| compound | symmetry | case | theory | mean linear thermal expansion coefficient from 300 to 1600 K by molecular dynamics with a universal interatomic potential [ppm/°C] |
|---|---|---|---|---|
| CaMg15O16 | Cmmm, no. 65 | temperature: 1600 | PET-MAD, by classical dynamics | 17.3 |
| CoNiBeSi | F-43m, no. 216 | temperature: 1600 | PET-OMat, by classical dynamics | 15.1 |
| ScRhGe | Pnma, no. 62 | temperature: 1600 | PET-MAD, by classical dynamics | 13.0 |
| InAl4N5 | I-4, no. 82 | temperature: 1600 | PET-MAD, by classical dynamics | 6.4 |